Tl2AgSb (space group Amm2) (pressure: 1 GPa) was studied in hybrid DFT (HSE06), where its density of states within about 0.2 eV of the Fermi level equals 0.244 states/eV per atom and its mean Fermi velocity equals 9.182 10⁵ m/s.

Within AM05+SOC, 1T-VSe2 (space group P-3m1) (at 0.5 GPa) is found to have a density of states within about 0.2 eV of the Fermi level of 0.601 states/eV per atom, a largest spin moment on one atom of 0.691 μB and a largest orbital moment on one atom, in size of 0.008 μB.

In2GaP2As (space group Immm) (at 5 GPa) was studied in DFT (r2SCAN), where its density of states within about 0.2 eV of the Fermi level equals 0.475 states/eV per atom.

Fe3Pt4Si (space group I4/mmm) (constrained to the Fe3Co4Si lattice) was studied in DFT (PBEsol), where its density of states within about 0.2 eV of the Fermi level equals 1.014 states/eV per atom, its spin polarisation near the Fermi level equals -55.13 %, its elastic constant C11 equals 753.5 GPa, its elastic constant C12 equals 324.3 GPa, its elastic constant C13 equals 660.8 GPa and its elastic constant C33 equals 414.5 GPa.